Simulation summary

We ran DFT-PBEsol on B2PAs(110) surface in I-42d, #122 (9.8 Å film) and found that its calculated band gap E_g is 0.39 eV.